Computed values

Formula & Space group & System & Method & Remark & Result \\
\hline
CaAg & No. 63 & (010) surface, 11.4 Å thick layer & LDA & doubtful & density of states within about 0.2 eV of the Fermi level 0.667 states/eV per atom \\
ZrBeSi & No. 194 & $\mathrm{In_{Si}}$, 1 out of 8 & PBEsol & - & lattice constant a 3.772 Å; lattice constant c 7.132 Å; mean distance from the doped site to its 3 nearest neighbours 2.275 Å; change in volume per atom 2.782 % \\
Mn3MgC & Pm-3m & - & LDA & - & net moment 1.0 μB/atom \\
ScInCd$_2$Al$_2$O$_8$ & No. 6 & - & r²SCAN & doubtful: it includes the strain energy of another functional's geometry & energy of mixing from ScCdAlO4 and InCdAlO4 in the R3m structure 10.82 meV/atom \\